First-principles data

m-HfO2, point defect Co_{i}, charge +1, spin 1, about Ci symmetry, nucleus: O with 4 Hf at 2.16 to 2.26 Å, 3.1 Å from the atom with the most spin, mean of 2 alike by HSE06 -> smallest-magnitude principal value of the ¹⁷O hyperfine tensor 0.03 MHz, intermediate-magnitude principal value of the ¹⁷O hyperfine tensor 0.82 MHz, oxygen-17 hyperfine interaction tensor eigenvalue farthest from zero 0.92 MHz, core spin-polarisation contribution to A_iso(¹⁷O) -0.08 MHz
monoclinic ZrO2 (P2_1/c, No. 14), point defect Fe_{Zr}, charge +2, spin 3, about C1 symmetry, nucleus: O with 3 Zr at 2.15 to 2.24 Å, 2.94 Å from the atom with the most spin by PBEsol on HSE06 geometries (remark: not a gapped ground state in this method) -> isotropic ¹⁷O hyperfine constant A_iso -4.34 MHz, uniaxial hyperfine constant b of the oxygen-17 nucleus (A∥ = a + 2b) -14.7 MHz, quadrupolar coupling constant χ of oxygen-17 -8.30 MHz, Voronoi spin population of the atom 0.575 electrons
In2O3 (amorphous), O atom (bonded to 3 In at 2.10 to 2.26 Å), sample 2, generated by quenching, no defect introduced by LAK on r2SCAN geometries (remark: such values missed their lab check; a learned potential made the glass) -> oxygen-17 quadrupolar coupling C_Q 5.09 MHz
(0001)-oriented 4H-SiC in which every outermost silicon atom carries one hydrogen atom, etch step (*C)SiH3 + H(g) → *C• + SiH4(g) (H• breaking the last Si-C back bond, from the Si side; once the site has reacted with 2 H2), in-plane cell area of 0.98 nm² by HSE06-D3(BJ)//r2SCAN+rVV10 with a ωB97M-V cluster correction (remark: r2SCAN+rVV10 missed its lab check on barriers; a lower path may exist; may include the relief of strain in an etched pit; on the hexagonally stacked one of this polytype's two terraces; other bonds change too; semilocal DFT tends to lower or remove radicals' barriers) -> backward barrier from a reaction intermediate 2.45 eV
gaseous NbFCl2⁺, cation of: dichlorofluoroniobium by ωB97M-V//ωB97X-D3(BJ) -> ground-state multiplicity 2
MoO(NH3)Cl3(ad) → MoO(NH3)Cl2(ad) + Cl(ad) on β-Mo2N(001) (Mo/N-terminated) by r2SCAN+rVV10//rev-vdW-DF2 (remark: the same calculation in rev-vdW-DF2 missed its lab check) -> activation energy (E_a) relative to the adsorbed reactant state 0.55 eV
AlTi (P4/mmm, No. 123), one S atom captured by the Ti monovacancy by r2SCAN+rVV10 on rescaled r2SCAN geometries (remark: not checked against measurements; run without spin, though r2SCAN would give the crystal moments) -> log₁₀ c_v for 50% S trapping at 100 °C (c_v in vacancies per host atom) -32.4, log₁₀ c_v for 50% S trapping at 400 °C (c_v in vacancies per host atom) -18.5, log₁₀ c_v for 50% S trapping at 800 °C (c_v in vacancies per host atom) -12.1
gas-phase DEA channel NiCl2(py) + e⁻ → Cl⁻ + NiCl(py), py: pyridine by ωB97M-V//ωB97X-D3(BJ) (remark: not checked against measurements; an electronic state is unsure) -> thermochemical threshold at 0 K -0.25 eV
neutral Kr atom interacting with a neutral Zr atom in vacuum, lowest electronic state obtained, classical binary collision, repulsive part of the potential only, energy in the centre-of-mass frame by scalar-relativistic PBE0 (remark: not checked against measurements) -> momentum transfer cross-section σ_mt at a collision energy of 100 eV 5.05 Å², momentum transfer cross-section σ_mt at a collision energy of 300 eV 3.05 Å², momentum transfer cross-section σ_mt at a collision energy of 1000 eV 1.58 Å², momentum transfer cross-section σ_mt at a collision energy of 3000 eV 0.827 Å²
gaseous CoO2, name: cobalt dioxide by PBE0-D3(BJ)//ωB97X-D3(BJ) (remark: not checked against measurements; the double hybrid and the other functionals disagree; lacks the spin-orbit correction) -> vertical detachment energy (VDE) of the anion 3.23 eV
Cl-terminated Si(100)-(2×1), one Cl per dimer atom, etch step Cl2(g) → Cl (near the surface, with no covalent bond to it) + Cl (on a further Si), with none of the surface's bonds parted (the first reaction of Cl2 near the Si-Ge back bond of (*Ge)SiCl3; once the site has reacted with 2 Cl2; Ge in place of two of the site's Si neighbours), cell area 1.18 nm² by HSE06-D3(BJ)//r2SCAN+rVV10 (remark: not checked against measurements; includes the strain of a crowded layer; the product is barely a minimum) -> reaction energy ΔE_r from the isolated reactants to the product 1.28 eV
low-cristobalite SiO2(101) (single-silanol coverage: 4.9 nm⁻²), band of the bend of OH bonded to Si (mixed with the Si-O stretch of OH bonded to Si; one mode per cell) at the reacting site before the step O-SiH3* + H2O → O-SiH2(OH)* + H2 (earlier: SiH3(NiPr2) binds at O-H and loses NiPr2 as HNiPr2), simulation cell of 1.6 nm² by r2SCAN+rVV10 (remark: not checked against measurements) -> absolute IR intensity A per cell (E-field perpendicular to the surface) 59 km/mol
W45B30N25 in the amorphous state, from a melt-quench simulation by PBEsol (remark: some light atoms bonded to each other; a learned potential made the glass) -> typical spacing between each nitrogen atom and the closest other nitrogen atom 2.56 angstrom, typical distance from N to its nearest B neighbor 2.36 angstrom, typical distance from N to its nearest W neighbor 2.01 angstrom, typical spacing between each boron atom and the closest other boron atom 1.77 angstrom, typical distance from B to its nearest W neighbor 2.22 angstrom, typical spacing between each tungsten atom and the closest other tungsten atom 2.71 angstrom
a-InZnO (In:Zn = 1:3), O atom (bonded to 4 Zn; 3.04 Å from the defect) at an O vacancy (charge +2; the missing O was bonded to 2 In and 1 Zn; nearest metals In at 2.3 Å, Zn at 2.3 Å, In at 2.7 Å, Zn at 2.8 Å and Zn at 2.9 Å) by r²SCAN (remark: such values missed their lab check; a learned potential made the glass; the sign means little, as η is near 1) -> oxygen-17 quadrupolar coupling C_Q 3.11 MHz, EFG tensor asymmetry 0.94
pristine W(110), inhibitor layer of C6H6 (bound by C6H6 → C6H5* + ½ H2), supercell area of 1.48 nm² by r2SCAN+rVV10 (remark: this method missed its lab check on layers' densities and losses) -> ΔE_rxn per added molecule, 0 → 0.7 nm⁻² -2.03 eV, ΔE_rxn per added molecule, 0.7 → 1.3 nm⁻² -2.10 eV, ΔE_rxn per added molecule, 1.3 → 2 nm⁻² -2.11 eV, ΔE_rxn per added molecule, 2 → 2.7 nm⁻² -1.09 eV, ΔE_rxn per added molecule, 2.7 → 3.4 nm⁻² 0.58 eV
Al3Ti (I4/mmm), off-center F on Ti's site, D022 structure by r²SCAN (remark: not checked against measurements) -> ΔE_f relative to the most stable F site (Al-rich limit set by E_f = 0 for a native defect) 0.00 eV, ΔE_f relative to the most stable F site (Ti-rich limit set by E_f = 0 for a native defect) 0.89 eV, relative formation energy of F (most stable site = 0) at chemical potentials midway between the two limits 0.00 eV